Simulation summary

Crystal, Symmetry, System, Theory, Remark, Result
FeMoO4Cl, P4/nmm, "sheet, 1 layer", r2SCAN+rVV10, not the ground state, energy of cleavage 0.48 J/m^2
ScPt2Si, "Cmcm, No. 63", "(110) face, slab thickness = 6.9 Å", mBEEF, -, work function φ 5.21 eV
Ti3Cr2N5, Immm, -, MS-PBEl, -, net spin moment 0.40 μ_B/atom
Al8PAs5Sb2, Pm, "neutral Al vacancy (site 7 of 8), 64-atom cell", DFT (PBEsol), "doubtful: the moment doesn't fit the electron count, so bands are partly filled on this k-mesh", total spin magnetic moment of the cell 0.503 μ_B; largest atomic spin magnetic moment 0.090 μ_B